First-principles data

formula & space group & functional & DOS within ~0.4 eV of E$_F$ [states/eV per atom] \\
\hline
LaPd$_2$Sb$_2$ & P4/nmm, no. 129 & LDA & 0.409 \\